Simulation summary

Compound & Space group & Functional & Self-consistent anisotropy constant K in LDA [MJ/m³] \\
\hline
HfMnP & Pnma & LDA with spin-orbit coupling, self-consistent & 0.12 \\